Calculated properties

P4/nmm CaHI(001) on F-43m CdTe(100) by r2SCAN+rVV10 with HSE06 band edges => band offset VBM(CaHI) − VBM(CdTe) -1.62 eV, band offset CBM(CaHI) − CBM(CdTe) 1.01 eV
Xe (110)/Ag2O3 (010) stack by r2SCAN+rVV10 with HSE06 band edges => band offset VBM(Xe) − VBM(Ag2O3) -1.10 eV, band offset CBM(Xe) − CBM(Ag2O3) 4.17 eV
CaMg2Bi2 (10-11)/SrMg2Bi2 (10-11) stack by r2SCAN+rVV10 with HSE06 band edges => band offset VBM(CaMg2Bi2) − VBM(SrMg2Bi2) 0.165 eV, band offset CBM(CaMg2Bi2) − CBM(SrMg2Bi2) 0.170 eV
CaCl2 (010)/SrHCl (001) stack by r2SCAN+rVV10 with HSE06 band edges => band offset VBM(CaCl2) − VBM(SrHCl) -1.37 eV, band offset CBM(CaCl2) − CBM(SrHCl) 0.634 eV
Fm-3m NaF(100) on R-3m Ca2AsI(10-14) by r2SCAN+rVV10 with HSE06 band edges => band offset VBM(NaF) − VBM(Ca2AsI) -5.80 eV, band offset CBM(NaF) − CBM(Ca2AsI) 0.930 eV
MgBr2 (0001)/SrMg2As2 (0001) stack by r2SCAN+rVV10 with HSE06 band edges => band offset VBM(MgBr2) − VBM(SrMg2As2) -4.05 eV, band offset CBM(MgBr2) − CBM(SrMg2As2) -0.453 eV
R-3 CaSnF6(01-12) on C2/m MnPS3(001) by r2SCAN+rVV10 with HSE06 band edges => band offset VBM(CaSnF6) − VBM(MnPS3) -4.62 eV, band offset CBM(CaSnF6) − CBM(MnPS3) 0.366 eV
Fm-3m NaF(100) on R-3 SbI3(10-11) by r2SCAN+rVV10 with HSE06 band edges => band offset VBM(NaF) − VBM(SbI3) -2.41 eV, band offset CBM(NaF) − CBM(SbI3) 4.24 eV
Li2S (111)/GaAs (111)A stack, fit 3 by r2SCAN+rVV10 with HSE06 band edges => band offset VBM(Li2S) − VBM(GaAs) -2.19 eV, band offset CBM(Li2S) − CBM(GaAs) 0.833 eV
Fm-3m LiBr(100) on P-3m1 AgScSe2(10-10), fit 3 by r2SCAN+rVV10 with HSE06 band edges => band offset VBM(LiBr) − VBM(AgScSe2) -2.36 eV, band offset CBM(LiBr) − CBM(AgScSe2) 2.42 eV
SrF2 (111)/TlErS2 (0001) stack by r2SCAN+rVV10 with HSE06 band edges (remark: 4f levels left out) => band offset VBM(SrF2) − VBM(TlErS2) -5.60 eV, band offset CBM(SrF2) − CBM(TlErS2) 1.66 eV
Fm-3m NaBr(100) on P-3m1 La2O2S(0001) by r2SCAN+rVV10 with HSE06 band edges => band offset VBM(NaBr) − VBM(La2O2S) -1.11 eV, band offset CBM(NaBr) − CBM(La2O2S) 0.145 eV
Ca3BN3 (110)/MgTe (11-20) stack by r2SCAN+rVV10 with HSE06 band edges => band offset VBM(Ca3BN3) − VBM(MgTe) 1.34 eV, band offset CBM(Ca3BN3) − CBM(MgTe) -0.486 eV
Fm-3m NaCl(110) on P-43m Cu3TaS4(110), fit 2 by r2SCAN+rVV10 with HSE06 band edges => band offset VBM(NaCl) − VBM(Cu3TaS4) -2.64 eV, band offset CBM(NaCl) − CBM(Cu3TaS4) 1.20 eV
ZrGeO4 (001)/Ge2ON2 (010) stack by r2SCAN+rVV10 with HSE06 band edges => band offset VBM(ZrGeO4) − VBM(Ge2ON2) -1.58 eV, band offset CBM(ZrGeO4) − CBM(Ge2ON2) -0.220 eV
KMgF3 (100)/SnO (001) stack by r2SCAN+rVV10 with HSE06 band edges => band offset VBM(KMgF3) − VBM(SnO) -4.54 eV, band offset CBM(KMgF3) − CBM(SnO) 5.02 eV